{"compound": "Zn5BeGa2Al10O24", "space_group": "C2, No. 5", "method": "DFT-r2SCAN", "average volume per atom [Å^3/atom]": 9.4}
{"compound": "CsTa4Ni20Cu4Te4", "space_group": "P4/mmm", "method": "r²SCAN+rVV10", "average volume per atom [Å^3/atom]": 15.7}
{"compound": "(010) TiIrO4 surface", "space_group": "Cmmm, No. 65", "method": "DFT-r2SCAN", "r2SCAN E_ads(H2, molecular) [eV]": -0.18}
{"compound": "eta-Ti4Cu2O", "method": "DFT-r2SCAN", "elongation of the equilibrium morphology": 1, "flatness of the equilibrium crystal habit": 1, "weighted surface energy of the Wulff shape [J/m^2]": 2.17, "energy of formation of a 5 nm nanocrystal [eV per atom]": -0.752, "sphericity Ψ of the equilibrium particle shape": 0.98}
{"compound": "Cs2Sr3Ti4O11F2", "space_group": "Fmm2", "system": "(100) surface", "method": "r²SCAN+rVV10", "surface energy per unit area [J/m^2]": 0.18}
{"compound": "Zr6GeTa2O18", "space_group": "C2/c, No. 15", "method": "DFT-HSE06", "computed smallest direct gap [eV]": 3.52}
{"compound": "W4PoTe11O48", "space_group": "P-1", "method": "r²SCANh", "computed SOC-corrected band gap [eV]": 2.71, "density [g/cm3]": 6.85, "E_compound − E_competing phases [meV atom⁻¹]": 38}
{"compound": "Zn2Ti3O8", "space_group": "P-1", "method": "DFT-r2SCAN", "formation enthalpy [eV per atom]": -2.78}
{"compound": "Rb2K3Re5O20", "space_group": "I-4", "method": "DFT-r2SCAN", "magnetization M [μB per atom]": 0.00}
{"compound": "(110) NiBe surface", "space_group": "Pm-3m, No. 221", "system": "non-spin-polarized", "method": "DFT-r2SCAN", "E_vac − E_F [eV]": 5.21}
{"compound": "Zr3Ir2C2", "space_group": "R-3m, No. 166", "method": "DFT-r2SCAN", "average volume per atom [Å^3/atom]": 15.0}
{"compound": "(0001) NdThB2CN3 surface", "space_group": "R32, No. 155", "method": "DFT-r2SCAN", "remark": "may be polar", "surface energy per unit area [J/m^2]": 1.48}